First-principles data

At the r2SCAN meta-GGA level, the copper scandium gallium oxide Cu2ScGaO4 (space group No. 164) shows a u_rms,∥c(O, 298 K) of 0.067 angstrom and a √⟨u_⊥c²⟩ of O at 298 K of 0.078 angstrom.

According to r2SCAN+rVV10, PdSiSeS2 (space group No. 12) has a Pd rms displacement from equilibrium along a, ⟨u_a²⟩^(1/2), at 298 K of 0.130 angstrom, a r.m.s. amplitude of vibration of palladium parallel to the b axis at 298 K of 0.084 angstrom, a u_rms,∥c(Pd, 298 K) of 0.104 angstrom, a Si rms displacement from equilibrium along a, ⟨u_a²⟩^(1/2), at 298 K of 0.134 angstrom, a r.m.s. amplitude of vibration of silicon parallel to the b axis at 298 K of 0.084 angstrom and a u_rms,∥c(Si, 298 K) of 0.106 angstrom.

At the r2SCAN+U level, barysilite (Pb8MnSi6O21) shows a u_rms,∥c(O, 298 K) of 0.108 angstrom and a √⟨u_⊥c²⟩ of O at 298 K of 0.112 angstrom.

At the r2SCAN meta-GGA level, Y4Zr3O12 (space group P-1) shows an O rms displacement from equilibrium along a, ⟨u_a²⟩^(1/2), at 298 K of 0.074 angstrom, a r.m.s. amplitude of vibration of oxygen parallel to the b axis at 298 K of 0.075 angstrom and a u_rms,∥c(O, 298 K) of 0.082 angstrom.